Simulation summary

formula  symmetry  theory  result
MgCd3  Pm-3m  DFT-PBE  C44 5.30 GPa; ν_VRH 0.414; polycrystalline longitudinal elastic wave velocity vl 2.834 km/s; shear sound speed (polycrystalline) 1.088 km/s; θD^el 129.8 K
trigonal Ge2SeSn4Te5  P3m1, trigonal  DFT-PBEsol  ΔHf -0.25 eV atom⁻¹